Calculated properties

Calculations on La4O15SrTi4 (space group P321) with PBEsol yield a magnetic moment of 0.00 μ_B/atom.
Calculations on Au2TlY2 (space group P4/mbm) with r2SCAN, for the best-conducting or the mean polarisation yield an E_pl of the lowest plasmon mode (best-conducting or average polarization) of 11.60 eV.
Calculations on NaLa(SO4)2·H2O (space group P3121) with HSE06 yield a theoretical E_g (direct) of 7.74 eV.
With HSE06, we obtain for CrIS (space group P42/mmc) a theoretical E_g (direct) of 0.92 eV.
With r2SCAN, we obtain for Hf4CN3 (space group Pm-3m) a mean atomic volume of 11.8 Å3/atom.
With HSE06, we obtain for baddeleyite-type titanium(IV) oxide a theoretical band-gap energy of 3.79 eV. In experiments on TiO2 (tetragonal), the band gap is 3.05 eV.
With r2SCAN+rVV10, we obtain for AsSe3Zn (space group R-3) a mean atomic volume of 23.7 Å3/atom.
Calculations on RaAuH2 (space group I4/mcm) with isotropic Eliashberg theory in PBEsol yield a superconducting T_c within the isotropic approximation to Eliashberg theory of 3.7 K.
Calculations on BaNNbO2 (space group Pmc21) with PBEsol yield a theoretical density of 6.55 g cm⁻³.
Calculations on NaPdTl2 (space group Fm-3m) with r2SCAN yield a theoretical density of 10.49 g cm⁻³, an energy above the lowest-energy combination of other phases of 43 meV/atom, an atomization energy per atom of 2.51 eV per atom and an electronic density of states at the Fermi level N(E_F) of 0.34 per eV per atom.
Calculations on AgGaS3Zn (space group Cm) with r2SCAN with independent particles and r2SCAN's gap, where absorption reaches 1 per μm (remark: by direct transitions alone, 0.51 eV above the indirect gap) yield a photon energy at which the absorption coefficient reaches 1 μm⁻¹ of 1.76 eV.
Calculations on Ca5Sb6Ti2 (space group Pbam) with r2SCAN, of the electrons alone, at long wavelengths yield a refractive index n of 3.458 and a birefringence of 0.275.